* (100) CdHg₂S₃ surface (I4̄m2, No. 119), d_slab = 4.1 Å: DFT (r2SCAN) surface formation energy 0.3 J m-2
* TaCu2Al (P4/mmm), (110) surface, 10.1 Å film: DFT (PBEsol) surface formation energy 2.0 J m-2
* (110) Cu₃InO₂ surface (Cmce, No. 64), d_slab = 6.9 Å: SevenNet-l3i5 (machine-learned potential) surface formation energy 0.5 J m-2
* (010) CaPb₂Te₃ surface (Immm, No. 71), d_slab = 16.0 Å: vdW-DF3-opt1 (remark: doubtful: it includes the strain energy of another functional's geometry) surface formation energy 0.4 J m-2
* (110) F₄IrO₂Rb₂ surface (C2/m, No. 12), d_slab = 10.3 Å: DFT (r2SCAN) surface formation energy 0.2 J m-2
* (001) pyrite palladium pernitride surface (Pa3̄, No. 205), d_slab = 4.8 Å: HISS (remark: doubtful: it includes the strain energy of another functional's geometry) surface formation energy -1.4 J m-2
* (010) RuSiTa surface (Pnma, No. 62), d_slab = 5.8 Å: r2SCAN+SOC (remark: doubtful: it includes the strain energy of another functional's geometry) surface formation energy 3.0 J m-2
* (101̄0) AuCo₃Sn₂ surface (P3̄m1, No. 164), d_slab = 7.5 Å: DFT (r2SCAN) surface formation energy 0.8 J m-2
* (100) CdFrP surface (P4/nmm, No. 129), d_slab = 11.2 Å: r2SCAN+SOC (remark: doubtful: it includes the strain energy of another functional's geometry) surface formation energy 0.4 J m-2
* (010) AgAu₄Cu₃Sn₄ surface (C2/m, No. 12), d_slab = 19.6 Å: SG4 (remark: doubtful: it includes the strain energy of another functional's geometry) surface formation energy 0.9 J m-2
* (001) Ba₂Ga₂Pd surface (C2/m, No. 12), d_slab = 10.6 Å: DFT (r2SCAN) (remark: doubtful: it includes the strain energy of another functional's geometry) surface formation energy 0.5 J m-2
* (010) Al₅As₄N surface (Cm, No. 8), d_slab = 5.8 Å: DFT (r2SCAN) surface formation energy 0.8 J m-2